Crystal, Case, Theory, Remark, "Rice-Wang ΔW_sep per solute, no solute migration to a better surface site after cleavage (< 0 embrittling) [eV]"
Ti substituting for Cu at the (101)[010] symmetric tilt grain boundary in θ-CuAl2, one solute atom per 0.92 nm², PBEsol, not checked against measurements; a lower structure of the clean boundary exists, -0.06